Simulation summary

We ran DFT-r2SCAN on cubic TiTaVO7 [P2_13, cubic] and found that its volume is 17 Å³/atom. When ScNb2AlB4 [P63/mmc] is calculated with DFT-r2SCAN, the net magnetic moment is 0.0 μB/atom. We ran DFT-r2SCAN on NiAs-type BaO [P63/mmc] and found that its hole self-trapping energy is 0.20 eV and its depth of the self-trapped hole's level is 1.10 eV. We ran band alignment in G0W0 (on r2SCAN's bands) on the (111) surface of Ba3AlO3NHF [Cmce] (remark: about 0.9 eV less on a face of like energy) and found that its ionisation energy by G0W0 at the most stable face is 5.59 eV and its electron affinity by G0W0 is -0.11 eV.